Calculated properties

r²SCAN run on Mg2AuGaSe4 in I-42m, tetragonal, neutral Ga vacancy (V(Ga)), 32-atom cell finished: mean radial displacement of the defect's first coordination shell (positive outward) = -0.123 Å, max. displacement of host atoms = 0.556 Å
DFT-LDA run on Y2Si2O7 in P43212 finished: m_e* = 1.01 m0
MACE-MPA-0 (machine-learned potential) run on MgC2 in P42/mnm, tetragonal, Bi dopant on a Mg site (Bi(Mg)), 1 in 16 (remark: doubtful: the cell isn't fully relaxed) finished: ΔE_sub = 3.8 eV
r²SCAN run on TaMoC2 in P4/mmm finished: mass density = 11.58 g/cm³, average distance from each atom to its closest neighbor = 2.207 Å, Ta–neighbour distance averaged over the 6 closest atoms = 2.209 Å, Mo–neighbour distance averaged over the 6 closest atoms = 2.209 Å
GGA-PBEsol run on SrMgLaIn, (110)-oriented film, about 14 Å thick finished: D(E) averaged from about 0.2 eV below to about 0.2 eV above E_F = 0.977 states/eV per atom
PET-OMat-S (machine-learned potential) run on Fe9Al2In10 in C2, monoclinic finished: G_Hill = 41.10 GPa, Hill-averaged Young's modulus = 106.5 GPa, highest Gamma-point phonon wavenumber of the calculated cell = 335.4 cm-1, Fe3Al4–Fe3In4 mixing energy (C2/m endmembers as reference) = 21.91 meV atom⁻¹, isotropic Poisson ratio (VRH) = 0.295, v_L (polycrystal) = 4.258 km/s
EAM (force field) run on PdNiAu6 in I4/mmm, tetragonal finished: lowest Γ-point phonon frequency excluding acoustic modes (imaginary reported as negative) = 60.89 cm-1
MS-PBEl run on MgCu2In in Fm-3m, cubic (remark: doubtful: it includes the strain energy of another functional's geometry) finished: formation energy = -0.1 eV atom⁻¹